Formula & Space group & System & Theory & Remark & Result \\
\hline
initially bare Au(111), after adsorbing 20.6 O per nm² & - & 0.87 nm² cell & r²SCAN+rVV10 & a rebuilt layer, which a real surface needn't reach & mean Bader charge before the modification (surface Au bonded to 1 O of the added atoms) 0.03 e; mean Bader charge after the modification (surface Au bonded to 1 O of the added atoms) 0.18 e; mean length of the intact back bonds to Au before the modification (surface Au bonded to 1 O of the added atoms) 2.897 Å; mean length of the intact back bonds to Au after the modification (surface Au bonded to 1 O of the added atoms) 2.911 Å \\
ferroelectric o-phase (Pca21) Hf$_{0.5}$Zr$_{0.5}$O$_2$ (001) layer between two grounded N-terminated TiN (111) contacts & - & 8 cation planes thick, ordered alloy, rock-salt TiN strained to fit the film, abrupt single-domain model, polarization counted from cubic fluorite, with 1 O removed for each outermost cation at its top interface, polarized away from the top interface, at the interface that the polarization points away from & r²SCAN+rVV10 & not checked against measurements & areal density of contacts from the film's Zr to the electrode's Ti 13.9 per nm²; shortest length of contacts from the film's Zr to the electrode's Ti 3.05 Å; mean length of contacts from the film's Zr to the electrode's Ti 3.47 Å; areal density of contacts from the film's Hf to the electrode's Ti 13.9 per nm²; shortest length of contacts from the film's Hf to the electrode's Ti 3.05 Å; mean length of contacts from the film's Hf to the electrode's Ti 3.47 Å \\
zinc-blende InP & F-43m & O on P's site next to a vacancy of In, charge -1, spin 1/2, about Cs symmetry, nucleus: In with 4 P at 2.54 to 2.58 Å, 2.55 Å from the atom with the most spin, mean of 2 alike & DD-PBE0 on HSE06 geometries & - & net spin on the atom (in its Voronoi cell) 0.006 electrons \\
substitutional Re on the Sn site in freestanding 1T-SnS$_2$ monolayer & - & - & r²SCAN+rVV10 & such values missed their lab check & transition level above valence band (0/-1) 1.66 eV; transition level below conduction band (0/-1) 0.30 eV; transition level relative to the vacuum level (0/-1) -5.46 eV; transition level above valence band (-1/-2) 2.45 eV; transition level below conduction band (-1/-2) -0.49 eV; transition level relative to the vacuum level (-1/-2) -4.67 eV \\